DFT results

Calculations on an O-vacancy defect with NH added, near the a-Al2O3/a-InGaZnO4 heterointerface (z = 0.6 Å into amorphous Al2O3, with z = 0 at interface 1) with DFT-HSE06 (remark: one site in one model; a lower structure may be missing; the passivant doesn't stay bonded at the defect; its depth differs with its charge; not checked against measurements) yield an energy released on attaching a gas-phase NH radical with E_F midway between the VBM and CBM of amorphous InGaZnO4 of 0.98 eV and a binding energy relative to an isolated NH radical (positive if bound) with the Fermi level at the conduction band minimum of amorphous InGaZnO4 of 3.60 eV. Calculations on an O-vacancy defect with NH added, near the a-La2O3/a-SiO2 heterointerface (z = 1.8 Å into amorphous La2O3, with z = 0 at interface 1) with DFT-HSE06 (remark: one site in one model; the passivant doesn't stay bonded at the defect; its depth differs with its charge; not checked against measurements) yield a binding energy relative to an isolated NH radical (positive if bound) with the Fermi level at the conduction band minimum of amorphous La2O3 of 7.97 eV. With DFT-r2SCAN, we obtain for an O vacancy with added NH near the interface of Al2O3 on cation-terminated In0.5Ga0.5As(001) (0.1 Å into In0.5Ga0.5As from interface 1 (cation-terminated top (001) face of In0.5Ga0.5As, in contact with Al2O3)) (remark: one site in one model; includes a wider rearrangement of the stack; not checked against measurements) an E_b (positive if bound) relative to an isolated NH radical at fixed charge 0 of 4.26 eV, an E_bind (> 0 for bound) with respect to free NH•, E_F at VBM(In0.5Ga0.5As) of 4.26 eV, a binding energy (positive if bound) relative to a free NH radical, Fermi level at mid-gap of In0.5Ga0.5As of 4.26 eV and a binding energy (positive if bound) relative to a free NH radical, Fermi level at the CBM of In0.5Ga0.5As of 4.26 eV. With DFT-HSE06, we obtain for an O vacancy with added NH near the interface of amorphous Al2O3 on ZnO(11-20) (z = 0.5 Å into amorphous Al2O3, with z = 0 at interface 1) (remark: one site in one model; a lower structure may be missing; its depth differs with its charge; not checked against measurements) an E_b (positive if bound) relative to an isolated NH radical at fixed charge +2 of 1.60 eV, an E_bind (> 0 for bound) with respect to free NH•, E_F at VBM(ZnO) of 1.60 eV and a binding energy (positive if bound) relative to a free NH radical, Fermi level at mid-gap of ZnO of 1.60 eV. With DFT-HSE06, we obtain for an O vacancy with added NH near the interface of SiO2 on the polar faces of 4H-SiC (model 3) (0.8 Å inside the amorphous SiO2 layer from interface 1, which it forms with the Si face ((0001)) of 4H-SiC) (remark: one site in one model; the passivant doesn't stay bonded at the defect; includes a wider rearrangement of the stack; its rebonding leaves an atom further out short of a bond; not checked against measurements) an E_b (positive if bound) relative to an isolated NH radical at fixed charge +2 of 4.98 eV.